First-principles data

At the r2SCAN, from the optical spectrum level, SrScPt (P4/nmm, No. 129) shows a plasma frequency ωp of the free electrons of 2.88 eV. According to r2SCAN+rVV10, from the optical spectrum, Hf6C5 (C2/m) has a plasma frequency ωp of the free electrons of 3.83 eV. According to r2SCAN, from the optical spectrum, PrSi (Pnma, No. 62) has a plasma frequency ωp of the free electrons of 3.19 eV. At the r2SCAN, from the optical spectrum level, Sr2NiNbO6 (I4/m, No. 87) shows a plasma frequency ωp of the free electrons of 1.78 eV.